{"compound": "La3NPBi", "space_group": "No. 11", "system": "(010)-oriented surface, 8.6 Å film", "method": "PET-OMat-S (machine-learned potential)", "γ_surf [J/m2]": 0.8}
{"compound": "TiTaWRu", "space_group": "No. 99", "system": "(110)-oriented surface, 4.4 Å film", "method": "r2SCAN+rVV10", "γ_surf [J/m2]": 3.2}
{"compound": "Zn2ZrGe2", "space_group": "No. 63", "system": "(001)-oriented surface, 5.7 Å film", "method": "HSE06", "remark": "doubtful: it includes the strain energy of another functional's geometry", "γ_surf [J/m2]": 1.4}
{"compound": "Mg2HgS3", "space_group": "No. 43", "system": "(010)-oriented surface, 12.1 Å film", "method": "r2SCAN", "γ_surf [J/m2]": 0.5}
{"compound": "NbPd", "space_group": "No. 123", "system": "(101)-oriented surface, 13.8 Å film", "method": "LDA", "remark": "doubtful: it includes the strain energy of another functional's geometry", "γ_surf [J/m2]": 2.4}
{"compound": "SrSbO2Cl", "space_group": "No. 63", "system": "(100)-oriented surface, 11.3 Å film", "method": "SevenNet-0+D3(BJ) (machine-learned potential)", "γ_surf [J/m2]": 1.1}
{"compound": "CaMgPd", "space_group": "No. 62", "system": "(100)-oriented surface, 14.5 Å film", "method": "LDA", "remark": "doubtful: it includes the strain energy of another functional's geometry", "γ_surf [J/m2]": 1.1}
{"compound": "BaSrSeTe", "space_group": "R3m", "system": "(11-20) surface, 7.0 Å film", "method": "r2SCAN", "γ_surf [J/m2]": 0.7}
{"compound": "Ta2Rh", "space_group": "No. 140", "system": "(101)-oriented surface, 11.9 Å film", "method": "optB88-vdW", "remark": "doubtful: it includes the strain energy of another functional's geometry", "γ_surf [J/m2]": 2.8}
{"compound": "MoCS", "space_group": "Cmc21", "system": "(010) surface, 5.0 Å film", "method": "PBEsol", "γ_surf [J/m2]": 0.0}
{"compound": "Rh2Pt", "space_group": "No. 139", "system": "(001)-oriented surface, 11.5 Å film", "method": "r2SCAN+SOC", "γ_surf [J/m2]": 2.8}
{"compound": "Fr3Bi", "space_group": "No. 225", "system": "(110)-oriented surface, 9.9 Å film", "method": "r2SCAN", "γ_surf [J/m2]": 0.2}
{"compound": "Nb5In2", "space_group": "No. 12", "system": "(001)-oriented surface, 14.7 Å film", "method": "HISS", "remark": "doubtful: it includes the strain energy of another functional's geometry", "γ_surf [J/m2]": 2.4}
{"compound": "SrPtZn", "space_group": "No. 187", "system": "(11-20)-oriented surface, 10.8 Å film", "method": "PBEsol", "γ_surf [J/m2]": 1.0}
{"compound": "RhCoP", "space_group": "No. 129", "system": "(100)-oriented surface, 8.7 Å film", "method": "PBEsol", "γ_surf [J/m2]": 2.3}
{"compound": "HgSe", "space_group": "No. 59", "system": "(001)-oriented surface, 19.2 Å film", "method": "PBEsol+D3", "remark": "doubtful: it includes the strain energy of another functional's geometry", "γ_surf [J/m2]": 0.4}
{"compound": "Ru2CoNi", "space_group": "No. 187", "system": "(11-20)-oriented surface, 5.2 Å film", "method": "PBEsol", "γ_surf [J/m2]": 3.2}
{"compound": "RuRhPtAl3", "space_group": "No. 38", "system": "(010)-oriented surface, 6.2 Å film", "method": "r2SCAN", "γ_surf [J/m2]": 2.2}
{"compound": "ordered TaW0.2Mo0.8", "space_group": "No. 123", "system": "(110)-oriented surface, 6.8 Å film", "method": "SevenNet-l3i5 (machine-learned potential)", "γ_surf [J/m2]": 2.4}
{"compound": "NbAu2", "space_group": "No. 139", "system": "(001)-oriented surface, 18.1 Å film", "method": "r2SCAN+SOC", "γ_surf [J/m2]": 1.2}
{"compound": "HfNbN2", "space_group": "No. 57", "system": "(100)-oriented surface, 12.2 Å film", "method": "MACE-MPA-0 (machine-learned potential)", "γ_surf [J/m2]": 2.1}
{"compound": "SrIn2N2", "space_group": "No. 194", "system": "(11-20)-oriented surface, 5.2 Å film", "method": "PBEsol", "γ_surf [J/m2]": 1.3}
{"compound": "CaMg2Zn9", "space_group": "No. 12", "system": "(100)-oriented surface, 12.7 Å film", "method": "HSEsol", "remark": "doubtful: it includes the strain energy of another functional's geometry", "γ_surf [J/m2]": 1.1}
{"compound": "BaScAuTe3", "space_group": "No. 63", "system": "(110)-oriented surface, 8.3 Å film", "method": "PBEsol", "γ_surf [J/m2]": 0.4}